Simulation summary

According to r2SCAN, a neutral Y-on-Al antisite defect (Y_Al) in YSc₂AlC [P4/mmm, No. 123] (calculated in a cell of 30 atoms) has an electronic density of states near the Fermi level (within about 0.4 eV) of 0.534 states/eV per atom. According to r2SCAN, Mn₂Fe₃Pt₂Ni₃(110) [P4mm, No. 99] (t_film = 5.5 Å) (remark: not the ground state) has a calculated band gap Eg of 0.00 eV. At the r2SCAN level, Hf₆Si₂P(10-10) [P-62m, No. 189] (t_film = 6.2 Å) shows an average nearest-neighbor distance of 2.686 Å, a geometric slab thickness excluding atomic radii of 4.666 Å and a minimum interatomic distance of 2.609 Å. According to HSE06, a Zn atom occupying a Pt lattice site (Zn_Pt) in RhPtSi [F-43m, No. 216] (1/8 substitution) has a substitution energy of 1.17 eV. According to r2SCAN, a P atom occupying an As lattice site (P_As) in a sheet of GeAsSe (1/12 substitution) has a substitution energy of 0.12 eV. At the HSE06+D3(BJ) level, a sheet of W₂S₃Te [C2/m, No. 12] (3 ML) (remark: doubtful) shows an E_vac − E_CBM of 4.34 eV. According to r2SCAN, a Co atom occupying a Cu lattice site (Co_Cu) in Ba₂IrCuO₆ [Fm-3m, No. 225] (1/4 substitution) (remark: doubtful: the run may have ended in a false, metastable or unconverged electronic or spin state) has a substitution energy of -1.42 eV. According to r²SCAN+rVV10, NiCuAl₂(11-20) [R3m, No. 160] (t_film = 8.2 Å) has an electronic density of states near the Fermi level (within about 0.2 eV) of 0.515 states/eV per atom. According to r2SCAN, a neutral In vacancy defect (Vac_In) (site 3 of 4) in In₆N₅As [Cm, No. 8] (calculated in a cell of 36 atoms) (remark: doubtful: a label or description may not fit the structure that was computed) has a mean outward relaxation of the nearest neighbours around the defect of 0.011 Å. According to PBEsol+D3(BJ), Cs₂HgClBr₃ [Immm, No. 71] has a mh* (harmonic average over directions) of 0.726 m0. According to PBEsol+D3(BJ), the (100) surface of SrAgTeF [P4/nmm] (10.7 Å film) (remark: doubtful: it includes the strain energy of another functional's geometry) has a surface formation energy of 0.86 J/m². According to r2SCAN, an Au atom occupying a Rh lattice site (Au_Rh) (site 2 of 3) in La₂Rh₄NiAs₃ [C222, No. 21] (1/12 substitution) has an electronic density of states near the Fermi level (within about 0.4 eV) of 0.667 states/eV per atom, a spin polarisation of the electronic states near the Fermi level of -15.07 %, a total spin magnetic moment of the cell of 3.109 Bohr magnetons and a largest on-site spin moment of 0.739 Bohr magnetons. According to r2SCAN, GdNiAl [P-62m, No. 189] has a c13 of 86.24 GPa, a c33 of 122.8 GPa, a c44 of 58.59 GPa, a largest on-site spin moment of 7.162 Bohr magnetons, a Poisson's ratio from the Hill-averaged bulk and shear moduli of 0.326 and a vL (polycrystal) of 4.424 km/s. According to PBEsol, a Pd atom occupying a Cu lattice site (Pd_Cu) in YScAgCu [P4mm, No. 99] (1/8 substitution) has an electronic density of states near the Fermi level (within about 0.4 eV) of 0.826 states/eV per atom. At the vdW-DF3-opt2 level, Ta₂WAl(110) [P4/mmm, No. 123] (t_film = 9.4 Å) shows a work function φ of 5.07 eV. According to rVV10, a sheet of VSe₂H [R3m, No. 160] (3 ML) has an ionisation energy of 5.53 eV.